DFT results

Task: estimate the r2SCAN meta-GGA result for L21 Co<sub>2</sub>VGa.
Answer: N(E<sub>F</sub>) 0.28 per eV per atom